DFT results

Within r2SCAN ΔSCF on HSE06 geometries, a Zr atom (bonded to 5 O at 1.94 to 2.16 Å; 2.0 Å from the defect's centre; 1.3 Å into the amorphous Hf0.5Zr0.5O2 from the interface) at an O vacancy (charge +2; 0.3 Å into the amorphous Hf0.5Zr0.5O2 from the interface) in a stack of a-Hf₀.₅Zr₀.₅O₂/a-SiO₂ stack (remark: atoms' shifts narrowly missed their lab check; one small model of the interface; includes a wider rearrangement of the stack; atoms move off their sites) is found to have a Zr 3d core-level shift with respect to the mean binding energy in the interior of a-Hf₀.₅Zr₀.₅O₂ without the defect of 0.89 eV. A Te-on-O substitution (Te(O)) in m-ZrO₂ (charge +2, on the O site with 3 Zr at 2.05 to 2.16 Å, atom: Zr with 6 O at 2.03 to 2.29 Å and 1 Te at 2.63 Å, 2.5 Å from the defect) was studied in r2SCAN ΔSCF (remark: such values missed their lab check, which had only other elements; less sure, as charge may have moved towards the hole), where its Zr 3d BE shift vs. pristine crystal equals -0.28 eV and its final-state contribution to the Zr 3d core-level shift relative to the perfect crystal equals -0.38 eV. Within r2SCAN ΔSCF, the Zr-H pair (Zr(Y)–Hᵢ) in cubic Y₂O₃ in Ia3̄ (charge 0, on the Y site with 6 O at 2.28 Å, atom: Zr with 6 O at 2.07 to 2.15 Å, part of the defect) (remark: such values missed their lab check, which had only other elements) is found to have a Zr 3d core-level binding energy shift relative to substitutional Zr on the Y site in charge state +1 of -0.26 eV, an initial-state contribution to the Zr 3d core-level shift relative to substitutional Zr on the Y site in charge state +1 of -0.28 eV and a final-state component of the Zr 3d CLS (vs. Zr_Y with q = +1) of 0.02 eV. The N-Y pair (N(O)–Y(Hf)) in ZrHfO₄ in Pc (polar orthorhombic phase, Hf and Zr in alternate (001) planes, charge +2, on the O site with 2 Zr at 2.04 to 2.16 Å and 1 Hf at 2.13 Å, atom: Zr with 6 O at 2.09 to 2.24 Å and 1 N at 2.28 Å, 2.2 Å from the defect) was studied in PBEsol ΔSCF on r2SCAN geometries (remark: such values missed their lab check, which had only other elements), where its Zr 3d BE shift vs. pristine crystal equals 0.16 eV.